Calculated properties

crystal; symmetry; system; method; remark; result
CaRhP; P63/mmc; -; PBEsol+DMFT; -; "largest lasting magnetic moment of any d shell in the paramagnetic regime 0.062 Bohr magnetons; max. d-shell μ_inst 1.114 Bohr magnetons; quasi-particle mass in units of the bare band mass 1.069"
CoPd3; P4/mmm; -; PBEsol+DMFT; -; "largest lasting magnetic moment of any d shell in the paramagnetic regime 1.873 Bohr magnetons; max. d-shell μ_inst 2.010 Bohr magnetons"
A15 Mo3Sn; -; +0.8% biaxial strain parallel to (110); PBEsol+DMFT; -; "largest lasting magnetic moment of any d shell in the paramagnetic regime 0.102 Bohr magnetons; max. d-shell μ_inst 1.770 Bohr magnetons; quasi-particle mass in units of the bare band mass 1.122"
LaYMn2Co2Sb4; C222; -; PBEsol+DMFT; -; "largest lasting magnetic moment of any d shell in the paramagnetic regime 2.770 Bohr magnetons; max. d-shell μ_inst 3.085 Bohr magnetons"
TaVB4; P6/mmm; 1/1 superlattice; PBEsol+DMFT; -; "largest lasting magnetic moment of any d shell in the paramagnetic regime 0.222 Bohr magnetons; max. d-shell μ_inst 1.795 Bohr magnetons; quasi-particle mass in units of the bare band mass 1.173"
TiPtAl5; P4/mmm; -; PBEsol+DMFT; -; "largest lasting magnetic moment of any d shell in the paramagnetic regime 0.227 Bohr magnetons; max. d-shell μ_inst 1.670 Bohr magnetons; quasi-particle mass in units of the bare band mass 1.128"
MoC; P21/m; -; PBEsol+DMFT; -; "largest lasting magnetic moment of any d shell in the paramagnetic regime 0.037 Bohr magnetons; max. d-shell μ_inst 1.719 Bohr magnetons; quasi-particle mass in units of the bare band mass 1.075"
Gd3CoSn; Pm-3m; -; PBEsol+DMFT; -; "largest lasting magnetic moment of any d shell in the paramagnetic regime 0.000 Bohr magnetons; max. d-shell μ_inst 1.345 Bohr magnetons; quasi-particle mass in units of the bare band mass 1.030"
ordered VW0.5Mo0.5; Fm-3m; -; PBEsol+DMFT; -; "largest lasting magnetic moment of any d shell in the paramagnetic regime 0.081 Bohr magnetons; max. d-shell μ_inst 1.794 Bohr magnetons; quasi-particle mass in units of the bare band mass 1.132"
MnInGaTe4; I-4; -; PBEsol+DMFT; not the ground state; "largest lasting magnetic moment of any d shell in the paramagnetic regime 4.760 Bohr magnetons; max. d-shell μ_inst 4.786 Bohr magnetons"
Co2PdPt5; I4/mmm; uniaxial strain ∥ [001]: +1.2%; PBEsol+DMFT; -; "largest lasting magnetic moment of any d shell in the paramagnetic regime 1.756 Bohr magnetons; max. d-shell μ_inst 1.975 Bohr magnetons; quasi-particle mass in units of the bare band mass 3.826"
Ti2WZn; Fm-3m; -; PBEsol+DMFT; -; "largest lasting magnetic moment of any d shell in the paramagnetic regime 0.117 Bohr magnetons; max. d-shell μ_inst 1.631 Bohr magnetons; quasi-particle mass in units of the bare band mass 1.096"
V3CrB8; P6/mmm; -; PBEsol+DMFT; -; "largest lasting magnetic moment of any d shell in the paramagnetic regime 0.748 Bohr magnetons; max. d-shell μ_inst 2.037 Bohr magnetons; quasi-particle mass in units of the bare band mass 1.565"
B19′ NiTi; -; applied [100]–[010] shear of +2.4%; PBEsol+DMFT; -; "largest lasting magnetic moment of any d shell in the paramagnetic regime 0.117 Bohr magnetons; max. d-shell μ_inst 1.632 Bohr magnetons; quasi-particle mass in units of the bare band mass 1.213"
CoPt8; I4/mmm; -; PBEsol+DMFT; -; "largest lasting magnetic moment of any d shell in the paramagnetic regime 1.807 Bohr magnetons; max. d-shell μ_inst 2.013 Bohr magnetons"
Nb4Al3; P6/mmm; -; PBEsol+DMFT; -; "largest lasting magnetic moment of any d shell in the paramagnetic regime 0.179 Bohr magnetons; max. d-shell μ_inst 1.750 Bohr magnetons; quasi-particle mass in units of the bare band mass 1.132"
Ta4Nb3; P6/mmm; -; PBEsol+DMFT; -; "largest lasting magnetic moment of any d shell in the paramagnetic regime 0.000 Bohr magnetons; max. d-shell μ_inst 1.719 Bohr magnetons; quasi-particle mass in units of the bare band mass 1.029"
HfZrV10; C2/m; +1.6% biaxial strain in the (001) plane; PBEsol+DMFT; -; "largest lasting magnetic moment of any d shell in the paramagnetic regime 0.760 Bohr magnetons; max. d-shell μ_inst 2.056 Bohr magnetons; quasi-particle mass in units of the bare band mass 1.443"
ordered W0.75Mo0.25S1.25Se0.75; P3m1; -; PBEsol+DMFT; -; "largest lasting magnetic moment of any d shell in the paramagnetic regime 0.000 Bohr magnetons; max. d-shell μ_inst 1.731 Bohr magnetons"
PdNi2Ga; P4/mmm; +0.8% biaxial strain parallel to (110); PBEsol+DMFT; -; "largest lasting magnetic moment of any d shell in the paramagnetic regime 0.273 Bohr magnetons; max. d-shell μ_inst 1.022 Bohr magnetons; quasi-particle mass in units of the bare band mass 2.013"
LaCoGe; P4/nmm; -; PBEsol+DMFT; -; "largest lasting magnetic moment of any d shell in the paramagnetic regime 0.637 Bohr magnetons; max. d-shell μ_inst 1.539 Bohr magnetons; quasi-particle mass in units of the bare band mass 2.183"
TiV2Mn3; P4/mmm; -; PBEsol+DMFT; -; "largest lasting magnetic moment of any d shell in the paramagnetic regime 0.339 Bohr magnetons; max. d-shell μ_inst 2.039 Bohr magnetons; quasi-particle mass in units of the bare band mass 1.422"
CoAgTe4; P2/m; under 0.5 GPa; PBEsol+DMFT; -; "largest lasting magnetic moment of any d shell in the paramagnetic regime 0.116 Bohr magnetons; max. d-shell μ_inst 1.351 Bohr magnetons; quasi-particle mass in units of the bare band mass 1.114"
TiNiCuAl; F-43m; under 4 GPa; PBEsol+DMFT; -; "largest lasting magnetic moment of any d shell in the paramagnetic regime 0.099 Bohr magnetons; max. d-shell μ_inst 1.634 Bohr magnetons; quasi-particle mass in units of the bare band mass 1.187"
PdAg7; Fm-3m; -; PBEsol+DMFT; -; "largest lasting magnetic moment of any d shell in the paramagnetic regime 0.003 Bohr magnetons; max. d-shell μ_inst 0.536 Bohr magnetons; quasi-particle mass in units of the bare band mass 1.002"
Co3PtN; Pm-3m; +1% biaxial strain parallel to (001); PBEsol+DMFT; -; "largest lasting magnetic moment of any d shell in the paramagnetic regime 0.943 Bohr magnetons; max. d-shell μ_inst 1.667 Bohr magnetons; quasi-particle mass in units of the bare band mass 2.501"
antiperovskite Mn4N; Pm-3m; at 6 GPa; PBEsol+DMFT; -; "largest lasting magnetic moment of any d shell in the paramagnetic regime 3.790 Bohr magnetons; max. d-shell μ_inst 3.898 Bohr magnetons"
TaPd5; Cmmm; under biaxial strain of +2.4% in the (010) plane, other dimensions fixed; PBEsol+DMFT; -; "largest lasting magnetic moment of any d shell in the paramagnetic regime 0.021 Bohr magnetons; max. d-shell μ_inst 0.739 Bohr magnetons; quasi-particle mass in units of the bare band mass 1.025"
ScRhNiLi; F-43m; -; PBEsol+DMFT; -; "largest lasting magnetic moment of any d shell in the paramagnetic regime 0.047 Bohr magnetons; max. d-shell μ_inst 1.100 Bohr magnetons; quasi-particle mass in units of the bare band mass 1.127"
MnFe2Co3; P4/mmm; -; PBEsol+DMFT; -; "largest lasting magnetic moment of any d shell in the paramagnetic regime 3.237 Bohr magnetons; max. d-shell μ_inst 3.468 Bohr magnetons"
BaTiAs2; P63/mmc; -; PBEsol+DMFT; -; "largest lasting magnetic moment of any d shell in the paramagnetic regime 0.000 Bohr magnetons; max. d-shell μ_inst 1.492 Bohr magnetons; quasi-particle mass in units of the bare band mass 1.093"
Ru2AlSi; Fm-3m; -; PBEsol+DMFT; -; "largest lasting magnetic moment of any d shell in the paramagnetic regime 0.026 Bohr magnetons; max. d-shell μ_inst 1.376 Bohr magnetons; quasi-particle mass in units of the bare band mass 1.115"